First-principles data

Calculations on the (010) surface of TlBiCl4 (space group Cmmm) (20.2 Å film) with DFT-LDA yield a calculated lowest direct bandgap of 1.655 eV.
With GGA-PBEsol, we obtain for MnCd2S3 (space group Imm2) a formation energy per atom of -0.56 eV/atom.